Calculated properties

DD-PBE0 on HSE06 geometries gives a vacancy of Si in 4H-SiC in P63mc (4H polytype, charge -1, spin 3/2, on the hexagonal site of Si, about C3v symmetry, nucleus: Si with 4 C at 1.89 Å, 4.66 Å from the atom with the most spin, mean of 3 alike) (remark: the isotropic part lacks core polarization) an isotropic ²⁹Si hyperfine coupling a of -1.38 MHz and an axial ²⁹Si hyperfine coupling b (A∥ = a + 2b) of -0.29 MHz.
r2SCAN on HSE06 geometries gives an interstitial gold atom in silicon (Si) (charge 0, spin 1/2, about Td symmetry, nucleus: Si with 4 Si at 2.36 Å, 4.7 Å from the atom with the most spin, mean of 4 alike) (remark: this charge is never the stable one; probably depends on the cell's size; the isotropic part lacks core polarization) an isotropic ²⁹Si hyperfine coupling a of -20.7 MHz and an axial ²⁹Si hyperfine coupling b (A∥ = a + 2b) of -0.37 MHz.
r2SCAN on HSE06 geometries predicts that Mn on Si's site in beta-Si3N4 in P63/m (charge -1, spin 2, about Cs symmetry, nucleus: Si with 4 N at 1.67 to 1.75 Å, 3.08 Å from the atom with the most spin, mean of 4 alike) (remark: the isotropic part lacks core polarization) has an isotropic ²⁹Si hyperfine coupling a of -5.26 MHz and an axial ²⁹Si hyperfine coupling b (A∥ = a + 2b) of -0.55 MHz.
DD-PBE0 on HSE06 geometries gives interstitial C in α-quartz SiO2 in P3221 (charge -1, spin 1/2, about C1 symmetry, nucleus: Si with 3 O at 1.62 to 1.63 Å and 1 C at 1.81 Å, 1.81 Å from the atom with the most spin, mean of 2 alike) (remark: the isotropic part lacks core polarization) an isotropic ²⁹Si hyperfine coupling a of 49.6 MHz and an axial ²⁹Si hyperfine coupling b (A∥ = a + 2b) of -3.05 MHz.